First-principles data

transition-state theory on optB88-vdW//r2SCAN+rVV10 gives acetylacetone (enol) adsorbed on clean (001) surface of C54-TiSi2 (slab cell with a surface area of 1.57 nm²) (remark: not checked against measurements; the slab has a lower form) a Arrhenius activation energy of molecular desorption (250 °C) of 2.30 eV, a log10 of the rate constant of molecular desorption in s⁻¹ (150 °C) of -8.6, a log10 of the rate constant of molecular desorption in s⁻¹ (250 °C) of -3.3, a log10 of the rate constant of molecular desorption in s⁻¹ (350 °C) of 0.2 and a log10 of the rate constant of molecular desorption in s⁻¹ (450 °C) of 2.7.
rev-vdW-DF2 predicts that surface-bound Pt(CH3)2(CO)2 on PtSi (011) in the b < a < c axis setting, Si-terminated (remark: this method missed its lab check on binding energies) has a harmonic free energy of adsorption at 10 Pa (200 °C) of 0.03 eV, a harmonic free energy of adsorption at 10 Pa (300 °C) of 0.31 eV and a harmonic free energy of adsorption at 10 Pa (400 °C) of 0.59 eV.
LAK on r2SCAN geometries gives an In atom (bonded to 6 O; 3.80 Å from the defect) at an O vacancy (charge +2; the missing O was bonded to 1 In and 2 Zn; nearest metals In at 2.4 Å, Zn at 2.4 Å, Zn at 2.7 Å, In at 3.6 Å and In at 3.7 Å) in amorphous In-Zn-O with In:Zn = 5:1 (remark: such values missed their lab check, which had only other elements; a learned potential made the glass) a quadrupole coupling C_Q of ¹¹⁵In of -303 MHz.
PW6B95-D3(BJ)//ωB97X-D3(BJ) gives the gas-phase reaction MoO2Br2 + HOSiH2OSiH2OH → MoO2(OSiH2OSiH2OH)Br + HBr (second reactant: a molecular model of a pair of neighbouring silanols; surface modeled: silica) (remark: not checked against measurements; the new group bends back onto the metal, which a surface may not allow) a reaction enthalpy at 298 K of -8.8 kJ/mol.
r2SCAN on HSE06 geometries gives a V_N center in β-silicon nitride (charge +2, spin 1/2, on the N site with 3 Si at a mean 1.73 Å, about Cs symmetry, nucleus: N with 3 Si at 1.68 to 1.76 Å, 1.68 Å from the atom with the most spin, mean of 4 alike) (remark: this charge is never the stable one; in a test radical the isotropic part was over 25% off the all-electron value) an isotropic ¹⁴N hyperfine coupling a of 5.14 MHz and an axial ¹⁴N hyperfine coupling b (A∥ = a + 2b) of 1.27 MHz.
RPBE on rescaled PBEsol geometries gives the densely packed step exposing a triangular microfacet (step B) on the (111) facet of Al (aluminum) (#225) (no reconstruction, monolayer-high, from the (221) vicinal surface with 8.2 Å wide terraces) (remark: the same calculation in r2SCAN+rVV10 missed its lab check) a step formation energy per period of 225 meV and a step formation energy per length of 78.3 meV/Å.
rev-vdW-DF2 predicts that N atom transfer from adsorbed CH2N to the Si-terminated (112) surface of tetragonal WSi2, leaving CH2* (remark: this method missed its lab check; the surface itself rearranges) has an activation barrier from the adsorbed reactant of 0.98 eV.
PBE0-D3(BJ)/SMD//B3LYP-D4 gives Si-Si bond cleavage in Si(SiH3)(OH)2-SiH3 (a cluster model of silicon) by H3PO4 in aqueous solution (extra explicit waters: 3, etchant: 1 M, mechanism: associative, path: alternative to the lowest found) (remark: this method missed its lab check) a Gibbs energy barrier at 25 °C (largest rise from the reactants or any minimum reached first) of 91.4 kJ/mol.
r2SCAN+rVV10 predicts that one W atom coadsorbed with 0.25 monolayer of S on Cu(111) (remark: not checked against measurements; the added element's arrangement is assumed) has a hopping diffusion barrier in the easiest direction of 1.799 eV.
B2GP-PLYP-D3(BJ)//ωB97X-D3(BJ) predicts that the gas-phase ion-pair formation e⁻ + tBuSH → CH3C(CH2)(CH3)SH⁺ (rearranged) + H⁻ + e⁻ (parent molecule: tert-butanethiol) (remark: not checked against measurements) has a thermochemical threshold energy at 0 K of 9.86 eV.
transition-state theory with Eckart tunneling on r2SCAN-D4//ωB97X-D3(BJ) gives the gas-phase reaction WF6 + SiCl(OSiH3)3 → WClF5 + SiF(OSiH3)3 (second reactant: a molecular model of a chloride; surface modeled: silica) (remark: not checked against measurements) a log10 of the rate constant in cm³ molecule⁻¹ s⁻¹ (100 °C, high-pressure limit) of -33.3, a log10 of the rate constant in cm³ molecule⁻¹ s⁻¹ (200 °C, high-pressure limit) of -29.7, a log10 of the rate constant in cm³ molecule⁻¹ s⁻¹ (300 °C, high-pressure limit) of -27.4 and a log10 of the rate constant in cm³ molecule⁻¹ s⁻¹ (400 °C, high-pressure limit) of -25.7.
LAK on r2SCAN geometries predicts that InP:Bi (F-43m, [Bi] = 1.2×10²¹ cm⁻³, 6.25% of the P sublattice) (neutral dopants in a periodic supercell, lattice constants fixed at the undoped r2SCAN+rVV10 values, without SOC) (remark: not checked against measurements) has a mean energy of the Bi p level in the valence band (above the valence band edge) of -0.64 eV, a bottom of the Bi p level in the valence band (above the valence band edge) of -0.76 eV, a top of the Bi p level in the valence band (above the valence band edge) of -0.53 eV, a filling of the Bi p level in the valence band of 100 % and a share on Bi of the Bi p level in the valence band of 30 %.
transition-state theory on HSE06-D3(BJ)//r2SCAN+rVV10 (no better than guessing on published processes) gives the initial uptake of tricarbonyl(1,3-cyclohexadiene)ruthenium with no inhibitor on amorphous MoO3 with 4.1 OH per nm² (a model of molybdenum's native oxide) versus amorphous SiO2 with 4.1 OH per nm² (precursor at 10 Pa) (remark: r2SCAN+rVV10 missed its lab check on sticking probabilities; first steps on ideal surfaces, not a film's selectivity; one patch of a glass that a learned potential made; the limits are for a further step that takes 1 s or no time; the slab has a lower form; this approach missed its lab check on selectivity; uptake on SiO2 may be too low; uptake on oxidised Mo is rough) a lower limit of log10 of the uptake rate on oxidised Mo over that on SiO2 (150 °C) of -1.4, a lower limit of log10 of the uptake rate on oxidised Mo over that on SiO2 (250 °C) of -3.6, a lower limit of log10 of the uptake rate on oxidised Mo over that on SiO2 (350 °C) of -3.3, a upper limit of log10 of the uptake rate on oxidised Mo over that on SiO2 (150 °C) of 9.4, a upper limit of log10 of the uptake rate on oxidised Mo over that on SiO2 (250 °C) of 8.3 and a upper limit of log10 of the uptake rate on oxidised Mo over that on SiO2 (350 °C) of 6.8.
scalar-relativistic CCSD(T) predicts that the isolated neutral Ir–Bi diatomic system (state: lowest found, energy reference: free atoms) (remark: not checked against measurements; lacks spin-orbit coupling, which matters here) has an interaction energy (1.2 Å apart) of 162.4 eV, an interaction energy (1.3 Å apart) of 105.7 eV, an interaction energy (1.4 Å apart) of 68.48 eV, an interaction energy (1.5 Å apart) of 43.01 eV, an interaction energy (1.6 Å apart) of 26.07 eV and an interaction energy (1.8 Å apart) of 7.752 eV.
PBE0-D3(BJ) predicts that the gas-phase reaction BMe2I → BMe2 + I has a B-I distance to the leaving ligand in the reactant of 2.156 Å, a total Wiberg-Mayer bond order to the leaving ligand of 1.20, a relaxed force constant of the bond that breaks of 191 N/m, a Bader charge on the leaving ligand in the reactant of -0.41 e and an electronic dissociation energy to unrelaxed fragments of 391 kJ/mol.
ωB97X-D3(BJ) gives gaseous SiH3(OH) (name: silanol) a Si-H distance (center to ligand) of 1.478 Å, a Si-O distance of 1.652 Å, a smallest H-Si-H angle of 108 degrees, a largest H-Si-H angle of 110 degrees, a smallest H-Si-O angle of 106 degrees and a largest H-Si-O angle of 112 degrees.
DFT (PBEsol) gives a 4-atom Ag cluster on Pt(111) (unreacted with the surface) (remark: the same calculation in r2SCAN+rVV10 missed its lab check) an energy of the heaped or upright form less the flat-lying form of 0.69 eV.
r2SCAN+rVV10 predicts that the reaction Hf* + 4 F* + 3 Ga(NMe2)3(g) → Hf vacancy + HfF(NMe2)3(g) + 3 GaF(NMe2)2(g) at a top Hf atom (originally bonded to 5 F and 1 O) on amorphous HfO2 with 6.7 F/nm² (A = 1.19 nm² per surface cell) (remark: this method missed its lab check on which materials etch; one patch of a glass that a learned potential made; the surface is metastable, as it has a lower form) has an overall reaction energy per atom removed of 5.56 eV.
rev-vdW-DF2 predicts that H transfer from N2H4* to Me-amd* to form HMe-amd* and NH2NH* on Ni(111) (HMe-amd: N,N'-dimethylacetamidine, Me-amd: N,N'-dimethylacetamidinate) (remark: not checked against measurements) has a reaction energy (each species adsorbed separately) of -0.23 eV.
ωB97M-V with measured sublimation enthalpies and rev-vdW-DF2's formation energy of the solid predicts that the reaction Co(CO)3(NO)(g) + Si2H6(g) → CoSi2(s) + 3 CO(g) + 1/2 H2(g) + NH3(g) + H2O(g) (remark: this method missed its lab check) has a reaction enthalpy at 298 K of -5.42 eV.
ωB97M-V//ωB97X-D3(BJ) gives the ion-pair process e⁻ + AlBr3(CO) → [AlBr3]⁻ + [CO]⁺ + e⁻ (gas phase) (remark: not checked against measurements) a thermochemical threshold energy at 0 K of 13.20 eV.
B3LYP-D4/C-PCM predicts that the first transition state in the aqueous cleavage of the Al-O bond of Al(OH)2(H2O)-OSi(OH)3 (a cluster model of a silicate of Al) by acetic acid (3 further explicit waters, etchant at 1 mol/L, a path on which the metal first binds the new group; at this point: Al-O forms) has a Al-O distance (bond to the leaving group) of 1.738 Å, a magnitude of the imaginary frequency of 54 cm-1, a Al-O distance (forming bond) of 2.764 Å and an angle between the forming bond and the bond to the leaving group of 80 degrees.
RPBE//rev-vdW-DF2 gives AlI + H → Al + HI (all species adsorbed on Al-terminated Al3Ti(110)) (remark: this method puts whole depositions too far uphill) a reaction energy (each species adsorbed separately) of 1.48 eV.
RPBE on r2SCAN+rVV10 geometries predicts that a parallel-plate capacitor of wurtzite-type Al0.67Sc0.33N(0001) with both Pt(111) plates grounded (8 cation planes thick, ordered alloy with zigzag chains of the rarer cation, fcc Pt strained to fit the film, abrupt single-domain model, with 1/3 N removed for each outermost cation at its top interface, at the top electrode) (remark: the same calculation in r2SCAN+rVV10 missed its lab check; a band edge may be pinned at the Fermi level; includes any change in the interface's bonding) has a change in the electron barrier on polarization switching (pointing away from the electrode minus toward it) of 1.26 eV.